amorphous InGaZnO4 (cooled at 3 K/ps), Ga atom (bonded to 5 O at 1.87 to 2.09 Å), defect-free, quenched sample 3 by LAK on r²SCAN geometries (remark: such values missed their lab check; a learned potential made the glass) -> gallium-71 quadrupolar coupling C_Q -7.5 MHz